Calculations on an S atom (in F3S; bonded to 3 F, and to O of the surface) of reacted SF4 (split into F3S (on Hf and O) and F (on Hf)) on pristine monoclinic HfO<sub>2</sub>(-111) (adsorbate coverage of 0.76 per nm²) with r2SCAN+rVV10 (remark: other products may be lower) yield a shortest bond length S-F of 1.56 Å, a longest bond length S-F of 1.86 Å, a bond length S-O (to the surface) of 1.53 Å and a height above the adsorbate-free surface's top heavy atom of 1.2 Å.
With HSE06, we obtain for Ag incorporated on the Si sublattice in beta-Si<sub>3</sub>N<sub>4</sub> in No. 176 (charge -2, spin 1/2, about Cs symmetry, nucleus: Si with 4 N at 1.67 to 1.74 Å, 3.06 Å from the atom with the most spin) a net spin on the atom (in its Voronoi cell) of 0.010 electrons, a net s spin on the atom (in its PAW sphere) of -0.001 electrons, a net p spin on the atom (in its PAW sphere) of 0.001 electrons and a net d spin on the atom (in its PAW sphere) of 0.006 electrons.
Calculations on an isolated Na adatom on clean anatase TiO<sub>2</sub>(101) with rev-vdW-DF2 (remark: the same calculation in r2SCAN+rVV10 missed its lab check on metal adatoms) yield an adsorption energy from the free atom (negative if bound) of -2.518 eV.
Calculations on migration of the F interstitial in Re in No. 194 (F at the maximum of the energy profile for [001] diffusion, neighboring 3 Re) with r2SCAN yield a Bader charge of F of -0.75 e and a Bader volume of F of 6.6 Å³.
Calculations on the interstitial H-H pair in Mo in No. 229 (supercell size: 108 sites) with PBEsol on rescaled r2SCAN geometries (remark: not checked against measurements; only an order of magnitude, with no vibrational entropy) yield a log10 of the equilibrium pairing constant (the pairs' concentration over the product of the lone atoms', all per host atom, in dilute solution at 100 °C) of 0.3 and a log10 of the equilibrium pairing constant (the pairs' concentration over the product of the lone atoms', all per host atom, in dilute solution at 400 °C) of 0.2.
With DD-PBE0 on HSE06 geometries, we obtain for Cl on O's site next to Ga on Zr's site in monoclinic ZrO2 in P21/c (charge +1, spin 1/2, on the O site with 3 Zr at a mean 2.09 Å, about C1 symmetry, nucleus: Cl with 1 Ga at 2.34 Å and 2 Zr at 2.50 to 2.62 Å, part of the defect, 2.87 Å from the atom with the most spin) (remark: this charge is never the stable one) a quadrupole coupling eQVzz/h of ³⁵Cl of -17.3 MHz and a net spin on the atom (in its Voronoi cell) of 0.016 electrons.
Calculations on Si incorporated on the As sublattice paired with a Ga-on-As antisite defect in zincblende GaAs (charge 0, spin 1/2, about C1 symmetry, nucleus: As with 4 Ga at 2.45 to 2.47 Å, 4.01 Å from the atom with the most spin) with DD-PBE0 on HSE06 geometries (remark: sensitive to the k-mesh; the isotropic part lacks core polarization) yield an isotropic ⁷⁵As hyperfine coupling a of 23.7 MHz and an axial ⁷⁵As hyperfine coupling b (A∥ = a + 2b) of 24.2 MHz.
Calculations on a Ga atom (bonded to 5 O; 3.91 Å from the defect) at an O vacancy (charge 0; the missing O was bonded to 3 Ga; nearest metals Ga at 1.5 Å, Ga at 1.6 Å, Ga at 2.6 Å, Ga at 3.5 Å and Zn at 3.5 Å) in amorphous mixed oxide of indium, gallium and zinc in the atomic proportions 1:4:1 with r2SCAN (remark: not checked against measurements; a learned potential made the glass; with the core hole its sign may differ) yield an initial-state Ga 1s binding-energy shift (relative to its element's mean in the defect-free film) of 0.14 eV and an initial-state Ga 1s binding-energy shift (relative to the same atom without the defect) of -0.21 eV.